Task: estimate the r2SCAN+rVV10 result for tetragonal KMnAs (P4/nmm).
Answer: isochoric specific heat at 298 K 0.424 J/(g K)